We ran r2SCAN+rVV10 on trigonal Hf2Sn3S4Se6 in P3m1, #156 (remark: doubtful: it includes the strain energy of another functional's geometry) and found that its formation energy from the elements is -1.0 eV atom⁻¹.
We ran r2SCAN on SnMg2F6 in P-62m and found that its formation energy from the elements is -3.2 eV atom⁻¹.